First-principles data

Compound	System	Theory	Remark	Result
O-deficient site (V_O) with added N close to the a-SiO2/a-InGaZnO4 interface	0.3 Å deep in a-SiO2, measured from interface 1	DFT-r2SCAN	one site in one model; a metastable level in HSE06; the defect moves or rebonds away from this site; includes a wider rearrangement of the stack; the same calculation in HSE06 missed its lab check	defect level (+3/+2) above E_V of a-InGaZnO4 1.13 eV
extra O atom at an interstitial site near the amorphous Al2O3/amorphous InGaZnO4 interface	interface 2, depth 6.0 Å (a-InGaZnO4), coordinated by 2 O at charge +2 and by 1 Ga, 3 In, 1 Zn at charge -2	TASK	one site in one model; a metastable level in HSE06; the glass itself may hold the carrier; includes a wider rearrangement of the stack; not converged with the cell's size; the same calculation in HSE06 missed its lab check	defect level (-1/-2) above E_V of a-InGaZnO4 0.46 eV